| crystal | system | functional | remark | result |
|---|---|---|---|---|
| bare Si(100), with buckled dimers (p(2×2)) | Cl atom (bonded to Si of the surface; one of 3 alike) of reacted GaCl3 (split into Ga (on Si) and 3 × Cl (on Si)), coverage 0.85 per nm² | HSE06 ΔSCF on r2SCAN+rVV10 geometries | its lab check passed, but had no case like this; other products may be lower | Cl 2p3/2 BE (vs. E_vac of the adsorbate-free surface, one-point calibration to experiment) 204.04 eV |
| amorphous InGaZnO4 surface with OH at an areal density of 6.9 nm⁻² | Cl atom (bonded to In; accepting an H bond from O; one of 2 alike) of intact adsorbed InCl3, surface coverage 0.86 nm⁻² | HSE06 ΔSCF on r2SCAN+rVV10 geometries | its lab check passed, but had no case like this; one small patch, and a learned potential made the glass; the surface is metastable, as it has a lower form; partly dissociated, with a bond stretched by over 18%; a bond of the surface opens | Cl 2p3/2 BE (vs. E_vac of the adsorbate-free surface, one-point calibration to experiment) 203.66 eV |
| amorphous Al2O3 with 7.2 OH per nm² | Cl atom (bonded to Hf; accepting an H bond from O; Cl-Hf 2.50 Å) of intact adsorbed HfCl4, coverage 0.90 per nm² | r2SCAN ΔSCF on r2SCAN+rVV10 geometries | its lab check passed, but had no case like this; one small patch, and a learned potential made the glass; the surface is metastable, as it has a lower form; a bond of the surface opens | Cl 2p3/2 BE (vs. E_vac of the adsorbate-free surface, one-point calibration to experiment) 203.46 eV |
| bare CoSi2(111), ending in a Si-Co-Si trilayer | Cl atom (bonded to Si and Co of the surface) of reacted HfCl4 (split into Cl3Hf (on Co and Si) and Cl (on Co and Si)), coverage 0.91 per nm² | RPBE ΔSCF on r2SCAN+rVV10 geometries | its lab check passed, but had no case like this; other products may be lower | EB(Cl 2p3/2) (EF = 0, calibrated to one experimental line) 198.86 eV |
| NH2-terminated AlN(0001) with NH3 replacing NH2 on one in four of the top Al atoms | Cl atom (bonded to Zr; accepting an H bond from N; one of 4 alike) of intact adsorbed ZrCl4, surface coverage 1.00 nm⁻² | HSE06 ΔSCF on r2SCAN+rVV10 geometries | its lab check passed, but had no case like this; the slab has an unscreened polarization field; the slab's own field lowers the top's lines by roughly 0.55 eV against the substrate's | Cl 2p3/2 BE (vs. E_vac of the adsorbate-free surface, one-point calibration to experiment) 201.48 eV |
| hydroxylated monoclinic HfO2 (-111) facet with 2.3 terminal OH and 2.3 μ-OH groups per nm² | Cl atom (bonded to Hf of the surface; accepting an H bond from O) of reacted Si2Cl6 (split into Cl5Si2 (on Hf and O) and Cl (on Hf)), surface coverage 0.76 nm⁻² | HSE06 ΔSCF on r2SCAN+rVV10 geometries | its lab check passed, but had no case like this; other products may be lower | Cl 2p3/2 BE (vs. E_vac of the adsorbate-free surface, one-point calibration to experiment) 202.70 eV |
| clean (111) surface of copper | Cl atom (bonded to 3 Cu of the surface) of adsorbed atomic Cl, surface coverage 1.14 nm⁻² | RPBE ΔSCF on r2SCAN+rVV10 geometries | - | EB(Cl 2p3/2) (EF = 0, calibrated to one experimental line) 198.41 eV |
| Ru(0001), with a quarter layer of O in hcp hollows (2×2) | Cl atom (in Cl2Si; bonded to Si, and to Ru of the surface) of reacted SiHCl3 (split into Cl2Si (on O and Ru), H (on Ru) and Cl (on Ru)), coverage 0.99 per nm² | r2SCAN ΔSCF on r2SCAN+rVV10 geometries | its lab check passed, but had no case like this; other products may be lower | EB(Cl 2p3/2) (EF = 0, calibrated to one experimental line) 198.82 eV |
| clean (110) surface of molybdenum | Cl atom (bonded to Si; one of 2 alike) of intact adsorbed Si2Cl6, surface coverage 0.89 nm⁻² | RPBE ΔSCF on r2SCAN+rVV10 geometries | its lab check passed, but had no case like this; at best metastable, as a reacted form is lower; a charge-transfer final state, so the main line may lie higher | EB(Cl 2p3/2) (EF = 0, calibrated to one experimental line) 200.43 eV |
| bare TiSi2 (001) substrate (C54 phase) | Cl atom (bonded to Ti of the surface) of reacted MoO2Cl2 (split into ClMoO2 (on Si and Ti) and Cl (on Ti)), surface coverage 0.64 nm⁻² | r2SCAN ΔSCF on r2SCAN+rVV10 geometries | its lab check passed, but had no case like this; the thin slab distorts; the surface is metastable, as it has a lower form; other products may be lower | EB(Cl 2p3/2) (EF = 0, calibrated to one experimental line) 198.08 eV |
| amorphous SiO2 surface with OH at an areal density of 4.1 nm⁻² | Cl atom (in Cl2Si; bonded to Si; one of 2 alike) of the adsorbed product of the step O-H* + O-SiCl3* → (O)2SiCl2* + HCl (earlier: SiCl4 binds at O-H and loses Cl as HCl), surface coverage 0.69 nm⁻² | r2SCAN ΔSCF on r2SCAN+rVV10 geometries | its lab check passed, but had no case like this; one small patch, and a learned potential made the glass; the surface is metastable, as it has a lower form; the product may have lower forms | Cl 2p3/2 BE (vs. E_vac of the adsorbate-free surface, one-point calibration to experiment) 206.16 eV |
| bare NiAl(110) | Cl atom (bonded to Al) of intact adsorbed AlCl3, coverage 1.08 per nm² | RPBE ΔSCF on r2SCAN+rVV10 geometries | its lab check passed, but had no case like this | EB(Cl 2p3/2) (EF = 0, calibrated to one experimental line) 198.55 eV |
| β-Si3N4(0001) slab terminated by 6.0 NH2 and 6.0 NH per square nanometer of surface | Cl atom (in Cl3Zr; bonded to Zr) of the adsorbed product of the step N-H* + ZrCl4 → N-ZrCl3* + HCl, surface coverage 0.67 nm⁻² | HSE06 ΔSCF on r2SCAN+rVV10 geometries | its lab check passed, but had no case like this; the product may have lower forms | Cl 2p3/2 BE (vs. E_vac of the adsorbate-free surface, one-point calibration to experiment) 202.03 eV |